[LDA] Co₄SiGe in Pmn2₁ (remark: doubtful: it includes the strain energy of another functional's geometry): enthalpy of formation = -0.4 eV atom⁻¹
[r2SCAN] Mg₂Y in I4₁/amd, (001) facet, t_film = 20.6 Å: electron work function = 3.0 eV